Computed values

When the 119Sn Mössbauer spectrum of InLa6Sn in No. 123 is calculated with r2SCAN, the Sn Mössbauer shift δ (w.r.t. CaSnO3 or SnO2) is 1.78 mm/s, the nuclear quadrupole splitting of Sn is -0.02 mm/s, the V_zz(Sn) is 0.21 ×10²¹ V/m² and the electric field gradient asymmetry η at the tin nucleus is 0.00.
We ran r2SCAN on Al2CrFe in No. 225 and found that its electron occupation of the 3d subshell per chromium atom is 5.2, its DOS-weighted average of E − E_F over occupied Cr 3d states is -2.21 eV, its electron occupation of the 3d subshell per iron atom is 7.1, its DOS-weighted average of E − E_F over occupied Fe 3d states is -1.33 eV, its electron occupation of the 3p subshell per aluminum atom is 2.3 and its DOS-weighted average of E − E_F over occupied Al 3p states is -3.62 eV.